First-principles data

According to DFT (r2SCAN), Mg substituting for Co at the Σ11 (113)[1-10] symmetric tilt grain boundary in fluorite CoSi2 (substituting for Co 0.5 Å from the boundary plane, one solute atom per 0.94 nm²) (remark: not checked against measurements) has a segregation energy from its most stable form, off the lattice sites beside an empty Co site, in bulk CoSi2 (negative if bound) of -2.34 eV.
According to DFT (r2SCAN), Mg substituting for Co at the coincidence interface of Si-terminated CoSi2(111) with β-Si3N4(0001) (interfacial solute density of one atom per 0.49 nm², 4:1 surface cells in coincidence at 0°, Si3N4 side strained by -1.2% and -1.2%) (remark: not checked against measurements; an idealized interface, with no sites tried inside the Si3N4; depends on the coverage, as the cell is narrow; the solute relaxes over 1 Å off that site) has a segregation energy from its most stable form, off the lattice sites beside an empty Co site, in bulk CoSi2 (negative if bound) (most stable site) of -2.12 eV.